DFT results

| formula | space group | system | experiment | method | remark | workfunction [eV] |
|---|---|---|---|---|---|---|
| (001) intermetallic CoNi4 surface | C2/m, monoclinic | 10.5 Å slab | - | WC | - | 4.43 |
| (10-10) HfOs2 Laves phase surface | - | 13.5 Å slab | - | DFT-PBE | - | 4.11 |
| YCl | R-3m | sheet, 1 layer | - | PBE+D3(BJ) | - | 4.77 |
| (110) intermetallic CoCuAl2 surface | P4/mmm, tetragonal | 12.2 Å slab | - | vdW-DF-cx | - | 4.85 |
| (0001) beta-MoSi2 surface | - | 11.0 Å slab | MoSi2 (I4/mmm): work function = 4.73 eV | DFT-PBE | - | 4.22 |
| C54 TiSi2 | Fddd | (001) surface, 6.4 Å film | TiSi2 (Fddd): work function = 3.95 eV | DFT (LDA) | - | 4.06 |
| (110) body-centered cubic V surface | - | 12.7 Å slab | V (bcc, Im-3m): work function = 4.3 eV (photoelectric emission) | DFT-PBE | - | 4.75 |
| Pt2GeSi | Pmma | (100) surface, 7.4 Å film | - | vdW-DF | doubtful | 4.93 |
| (10-10) Ti4Al2CN surface | P-3m1, trigonal | 10.5 Å slab | - | DFT-PBE | - | 3.77 |
| (10-10) intermetallic W2Mo surface | P-3m1, trigonal | 7.7 Å slab | - | DFT (LDA) | - | 4.66 |
| (110) Ti2CN surface | P4/mmm, tetragonal | 12.9 Å slab | - | rev-vdW-DF2 | - | 3.85 |
| SrCaNi4As4 (strontium calcium nickel arsenide) | C2/m, monoclinic | (010) face, 4.1 Å slab | - | WC | - | 3.73 |
| (001) C11b Hf2Cu surface | - | 16.8 Å slab | - | DFT-PBE | - | 3.90 |
| Co3Si | P63/mmc | (0001) surface, 7.8 Å film | - | DFT-PBE | - | 4.77 |
| (110) intermetallic Cr2In surface | I4/mmm, tetragonal | 8.5 Å slab | - | DFT (r2SCAN) | - | 4.73 |
| (0001) Te surface | P3121, trigonal | 4.0 Å slab | Te (A8, P3121): work function = 4.73 eV (thermionic) | DFT (r2SCAN) | - | 4.26 |
| intermetallic NaBi | - | (110) thin film, approx. thickness: 14 Å, orientation: {100} (parent cubic basis), substitution: Cd for outermost Na | - | DFT (LDA) | - | 4.50 |
| intermetallic HfRu | - | (110) thin film, slab thickness of about 11 Å | - | PBEsol+SOC | - | 4.42 |
| C | R-3m, rhombohedral | 2D form, 2L | C (graphene): work function = 4.5 eV (monolayer, pristine, undoped) | DFT (r2SCAN) | doubtful | 4.29 |
| TiIrSi2 (titanium iridium silicide) | P21/m, monoclinic | (010) face, 4.0 Å slab | - | DFT-PBE | - | 4.72 |
| (010) ordered ThSi0.5Ge0.5 surface | Pmc21, orthorhombic | 5.9 Å slab | - | DFT (r2SCAN) | - | 3.14 |
| (11-20) intermetallic Li2Zn surface | R3m, rhombohedral | 10.0 Å slab | - | DFT-PBE | - | 2.82 |
| FePtSi4 | R-3m | (11-20) surface, 7.6 Å film | - | DFT-PBE | doubtful | 4.80 |
| hexagonal WSi2 | P6222 | (0001) surface, 11.0 Å film | WSi2 (I4/mmm): work function = 4.7 eV (approximate mid-value of reported values) | DFT-PBEsol | - | 4.40 |
| (110) fluorite-type Al2Cu surface | Fm-3m, cubic | 10.2 Å slab | - | DFT-PBEsol | - | 4.58 |
| (100) CoPtGeSi surface | P21, monoclinic | 14.3 Å slab | - | DFT-PBEsol | - | 4.74 |
| TiSi (titanium silicide) | Cmmm, orthorhombic | (100) face, 7.3 Å slab | - | DFT-PBE | - | 3.91 |
| intermetallic LuLa | - | (11-20) thin film, t ≈ 11 Å, outermost La atoms replaced with Ca | - | DFT-PBEsol | - | 2.84 |
| ScS | - | (001) film, about 8 Å thick, with In for the outermost Sc | - | DFT-PBE | - | 4.53 |
| (010) intermetallic Ru2PtNi surface | C2/m, monoclinic | 8.1 Å slab | - | DFT-PBE | - | 4.76 |
| B2 CoFe | Pm-3m | (110) surface, 8.0 Å film | - | DFT-PBE | - | 4.87 |
| WNi | P4/mmm | (110) surface, 5.6 Å film | - | DFT-PBEsol | - | 4.47 |